{"compound": "unterminated amorphous HfO2", "system": "recoil ejection of O from the surface, T = 0 K, cell area A = 1.19 nm², E_recoil = 11.13 eV, outward and ⊥ surface, O bound to 3 substrate Hf atoms, height −1.21 Å relative to the topmost atom, single trajectory", "method": "r²SCAN molecular dynamics", "remark": "a learned potential made the glass", "gain in potential energy (at 59.83 fs) [eV]": 9.23, "gain in potential energy (at 77.35 fs) [eV]": 9.54}